Computed values

1. AlSbO$_{4}$ (#65): diffusion Monte Carlo on cohesion (with LDA's fixed nodes) DMC atomization energy per atom 5.28 eV atom⁻¹
2. Sr3As14 (P21/c): diffusion Monte Carlo on cohesion (with LDA's fixed nodes) DMC atomization energy per atom 3.10 eV atom⁻¹
3. KF (Fm-3m): diffusion Monte Carlo on cohesion (with LDA's fixed nodes) DMC atomization energy per atom 3.82 eV atom⁻¹; vs measured: cohesive energy 3.8 eV per atom (from formation heats)
4. hawleyite (CdS): diffusion Monte Carlo on cohesion (with LDA's fixed nodes) DMC atomization energy per atom 2.79 eV atom⁻¹; vs measured: CdS (P63mc): cohesive energy 2.85 eV per atom (Born-Haber cycle)